First-principles data

Task: estimate the scalar-relativistic MP2 result for a pair of neutral Ni and La atoms in vacuum (lowest electronic state found, spin-unrestricted) (remark: unlike r2SCAN's).
Answer: net number of unpaired electrons at 0.6 Å 1

Q: What does DFT-r2SCAN give for a Zn atom (bonded to 5 O; to 4 O without the defect; 3.62 Å from the defect) at an O vacancy holding one H (charge +1; as H on metal; the missing O was bonded to 4 Zn; nearest metals Zn at 2.0 Å, Zn at 2.1 Å, Zn at 2.2 Å, Zn at 2.6 Å and Zn at 3.6 Å) in amorphous InZnO_x (In/Zn = 1/5) (remark: not checked against measurements; a learned potential made the glass; includes a lasting rearrangement of the glass; without the cell's charged background, about 0.2 eV higher per unit of positive charge; with the core hole its sign may differ)?
A: The initial-state Zn 1s core-level shift (CLS) from the mean Zn binding energy in the defect-free film is -0.04 eV and the initial-state zinc 1s core-electron binding energy minus that of the same atom without the defect is -0.31 eV.

Q: What does rev-vdW-DF2 give for the splitting of surface-bound SiH2I2 into adsorbed SiH2I and one iodine adatom on the silicon-terminated (112) face of tetragonal MoSi2 precovered with 12.1 oxygen atoms per square nanometer (1.24 nm² cell) (remark: this method missed its lab check on clean surfaces' barriers; the surface itself rearranges; the layer has a lower arrangement that the search missed; the barrier may be too high, as the path starts above the reactants' lowest state; the layer rearranges into a higher form than its reference, and a lower one may exist; may include a further rebuilding of the surface)?
A: The ETS − EIS, with the adsorbed reactant as initial state is 3.54 eV and the reverse reaction barrier with respect to separately adsorbed products is 3.78 eV.

Task: estimate the transition-state theory on r²SCAN+rVV10 result for the reaction Zr-O-H* + Hf(NMe2)4 → Zr-O-Hf(NMe2)3* + HNMe2 (next cycle's ligand exchange; following O-H* + ZrCl4 → O-ZrCl3* + HCl and then O-ZrCl3* + H2O → O-ZrCl2(OH)* + HCl and then O-ZrCl2(OH)* + H2O → O-ZrCl(OH)2* + HCl and then O-ZrCl(OH)2* + H2O → O-Zr(OH)3* + HCl; the grafted Zr is bonded to one O and one OH of the surface) on low-cristobalite SiO2(101) with 4.9 single silanol groups per square nanometre (1.63 nm² cell) (remark: this method missed its lab check on barriers; a lower path may exist; the products lie above the transition state).
Answer: log10 of the rate constant in s⁻¹ from the adsorbed state at 100 °C 11.1, log10 of the rate constant in s⁻¹ from the adsorbed state at 200 °C 11.4, log10 of the rate constant in s⁻¹ from the adsorbed state at 300 °C 11.6 and log10 of the rate constant in s⁻¹ from the adsorbed state at 400 °C 11.7

Task: estimate the r²SCAN with semicore states result for a Zn atom (bonded to 4 O at 1.88 to 2.09 Å) in non-crystalline InGaZnO4 formed by cooling at 270 kelvin per picosecond (defect-free, quenched sample 8) (remark: such values missed their lab check; a learned potential made the glass).
Answer: ⁶⁷Zn C_Q -26.9 MHz

Q: What does r²SCAN ΔSCF on r²SCAN+rVV10 geometries give for an S atom (bonded to 4 F, and to Ir of the surface) of intact adsorbed SF4 on clean (111) surface of iridium (coverage 0.98 per nm²) (remark: its lab check passed, but had no case like this; at best metastable, as a reacted form is lower)?
A: The S 2p3/2 binding energy (referenced to the Fermi level, calibrated to one measured line) is 168.41 eV.

Task: estimate the RPBE//rev-vdW-DF2 result for the reaction Mo(CH2CHCH2)Cp(CO)* → Mo(CH2CHCH2)(CO)* + (Cp)* on Mo(110) (remark: DFT didn't follow the whole path).
Answer: ETS − EIS, with the adsorbed reactant as initial state 1.14 eV

Q: What does harmonic transition-state theory on RPBE//rev-vdW-DF2 give for the reaction Ta((CH3)3CN)(N(CH3)2)(NH)* → Ta((CH3)3CN)(N(CH3)2)N* + H* on N-terminated ε-TaN(10-11)?
A: The log10 k_fwd (s⁻¹) at 200 °C is -0.9, the log10 k_fwd (s⁻¹) at 300 °C is 1.4, the log10 k_fwd (s⁻¹) at 400 °C is 3.0 and the lg(k_rev/s⁻¹) at 300 °C, site-normalised, unit coverages is 0.1.

Task: estimate the ωB97M-V/SMD//B3LYP-D4 with no outer waters result for aqueous [VO(H2O)5]²⁺ (octahedral, doublet).
Answer: HOMO energy level (E_HOMO) -10.952 eV, lowest unoccupied MO energy (orbital may be spatially diffuse) -0.241 eV, implicit-solvent free energy of solvation -1002.0 kJ/mol and electric dipole moment μ (centre-of-mass origin) 12.25 D

Q: What does ωB97X-D3(BJ) give for the pre-reaction complex of the gas-phase protolysis TaF5 + HN(CH3)2 → Ta(N(CH3)2)F4 + HF (singlet)?
A: The Ta–F distance (bond broken in the reaction) is 1.90 angstrom, the Mayer bond order of the Ta–F bond broken in the reaction is 0.97, the H–N distance (bond broken in the reaction) is 1.02 angstrom, the Mayer bond order of the H–N bond broken in the reaction is 0.95, the Ta-N internuclear distance for the bond formed in going from reactants to products is 2.31 angstrom and the Mayer bond order of the new Ta–N bond made by the reaction is 0.45.

Q: What does HSE06-D3(BJ)//r²SCAN+rVV10 give for the reaction YCl* + F* + HCl(g) → YCl2* + HF(g) at a top Y atom (originally bonded to 8 F) on YF3 (010) surface (1.66 nm² cell) (remark: not checked against measurements)?
A: The reaction energy of the ligand's uptake is 0.00 eV.

Q: What does r²SCAN + transition-state theory give for oxygen vacancy in amorphous In–Ga–Zn–O (In:Ga:Zn = 1:2:1) (171-atom sample no. 1) (remark: a learned potential made the glass; not checked against measurements)?
A: The log10 of the defect diffusion coefficient in cm²/s for charge state +2 at 100 °C is -22.1, the log10 of the defect diffusion coefficient in cm²/s for charge state +2 at 200 °C is -17.4, the log10 of the defect diffusion coefficient in cm²/s for charge state +2 at 300 °C is -14.4 and the log10 of the defect diffusion coefficient in cm²/s for charge state +2 at 400 °C is -12.3.

Task: estimate the RPBE ΔSCF on r²SCAN+rVV10 geometries result for a C atom (in C6H5S; bonded to H and 2 C, and to Co of the surface; C-C 1.43 to 1.44 Å, C-surface Co 2.32 Å; one of 2 alike) of reacted PhSH (split into C6H5S (on Co) and H (on Co)) on bare Co(0001) (coverage 1.19 per nm²) (remark: not checked against measurements; other products may be lower).
Answer: core-level C 1s binding-energy shift (relative to C bonded to H and 2 C in gaseous PhSH, 1.39 and 1.40 Å from its heavy neighbours, after adding the adsorbate-free surface's work function) -0.76 eV

Task: estimate the scalar-relativistic LDA result for a pair of neutral H and Kr atoms in vacuum (lowest electronic state found, relative to the separate atoms) (remark: not checked against measurements).
Answer: energy relative to the separated atoms at R = 0.6 Å 57.34 eV, energy relative to the separated atoms at R = 0.7 Å 34.90 eV, energy relative to the separated atoms at R = 0.8 Å 21.63 eV, energy relative to the separated atoms at R = 0.9 Å 13.78 eV, energy relative to the separated atoms at R = 1 Å 9.071 eV and energy relative to the separated atoms at R = 1.1 Å 6.163 eV

Task: estimate the harmonic transition-state theory on r²SCAN+rVV10//rev-vdW-DF2 result for CH2C(CH2)CHO* + O* -> CH2C(CH2)CO* + OH* on Ru (0001) (remark: the same calculation in rev-vdW-DF2 missed its lab check on barriers).
Answer: log10 of the site-normalized forward rate constant in s⁻¹ at unit coverages, 200 °C -2.6, log10 of the site-normalized forward rate constant in s⁻¹ at unit coverages, 300 °C 0.2, log10 of the site-normalized forward rate constant in s⁻¹ at unit coverages, 400 °C 2.2 and lg(k_rev/s⁻¹) at 300 °C, site-normalised, unit coverages 4.2

Task: estimate the r²SCAN-D4/SMD//B3LYP-D4 result for the aqueous etch step in which OH⁻ breaks the Si-N bond of SiF2-NH in silicon nitride modeled as the ring cluster SiF2NH(SiH2NH)2 (3 further explicit waters, etchant at 1 mol/L, associative path) (remark: this method missed its lab check).
Answer: complexation free energy at 25 °C (reactant complex minus separated reactants) 23.4 kJ/mol, Gibbs free energy change at 25 °C from the separated reactants to transition state 1 (Si-O bond-forming step) 49.4 kJ/mol, Gibbs free energy of the first intermediate (adduct) relative to the separated reactants at 25 °C -25.6 kJ/mol, G_rel of the 2nd TS (H transfer, 25 °C, reference: reactants at infinite separation) 2.2 kJ/mol, relative Gibbs energy of the adduct INT2 (25 °C, separated reactants as zero) -0.1 kJ/mol and Gibbs energy ΔG of the post-reactive complex relative to the reactants at infinite separation (25 °C) -78.8 kJ/mol